Simulation summary

Within LAK on r2SCAN geometries, an In atom (bonded to 6 O at 2.12 to 2.27 Å) in indium zinc oxide (amorphous, 5 In per 1 Zn) (quenched structure 3, no defects) (remark: such values missed their lab check, which had only other elements; a learned potential made the glass) is found to have an indium-115 quadrupolar coupling C_Q of 197 MHz.